Computed values

Ru3Sn7 (Im-3m), (111) surface, ending in Sn over Ru3Sn3 by r2SCAN -> vacuum work function 4.32 eV
Sr2VN3 (C2/c), O on N's site, site 8f at 0.22 0.34 0.37 by HSE06 (remark: further charges may be stable) -> charge-state transition level (0/+) referenced to the VBM 2.18 eV, charge-state transition level (0/+) under the CBM 0.35 eV
BiTeI (P21/m), I on Te's site, in equilibrium with the phases into which the crystal would decompose by r2SCAN+rVV10 with HSE06 band edges -> E_f(q = +1, E_F = E_VBM) -0.61 eV, E_f(q = -1, E_F = E_VBM) 2.33 eV
orthorhombic BaSrMgAsP (010) surface (No. 36), terminated by Ba over P, from the bulk band edges by HSE06 -> ionization potential (IP) 2.89 eV
cubic Ni2FeO4 (No. 227) by r2SCAN+U -> minimum Fe–O interatomic distance 1.90 Å, minimum Ni–O interatomic distance 2.00 Å
orthorhombic Zr3WN6 (110) surface (No. 36), terminated by N over ZrN by r2SCAN -> outward displacement of the outermost N atoms relative to the slab centre -0.11 Å
tetragonal SrZnAsF (No. 129), zinc-site vacancy by r2SCAN with HSE06 band edges -> charge-state transition level (-/0) referenced to the VBM 0.04 eV, charge-state transition level (-/0) under the CBM 1.46 eV, charge-state transition level (2-/-) referenced to the VBM 0.16 eV, charge-state transition level (2-/-) under the CBM 1.34 eV
monoclinic Ca5MnO6 (101) surface (No. 12), terminated by Ca5MnO6 over Ca5MnO6 by r2SCAN+U -> surface formation energy 0.77 J/m²
cubic ordered In1.5Ga0.5O3 (No. 206), native indium interstitial by r2SCAN with HSE06 band edges -> unpaired-spin count for q = +3 0.00, unpaired-spin count for q = +2 1
orthorhombic Hf3Cu4Si4 (001) surface (No. 71), terminated by half a plane of Hf over HfSi2 by r2SCAN -> vacuum work function 3.42 eV
Lu2Sn2O7 (Fd-3m), Lu vacancy by r2SCAN with HSE06 band edges -> charge-state transition level (3-/2-) referenced to the VBM 1.32 eV, charge-state transition level (3-/2-) under the CBM 3.09 eV
monoclinic Li2In2SiSe6 (No. 9), magnesium dopant on an indium site, Wyckoff position 4a at (0.02, 0.4, 0.31), chemical potentials most favourable to the defect by r2SCAN+rVV10 with HSE06 band edges -> E_f(q = +3, E_F = E_VBM) 1.20 eV, E_f(q = +2, E_F = E_VBM) 1.23 eV, E_f(q = +1, E_F = E_VBM) 0.64 eV, E_f(q = 0, E_F = E_VBM) 0.97 eV, E_f(q = -1, E_F = E_VBM) 1.59 eV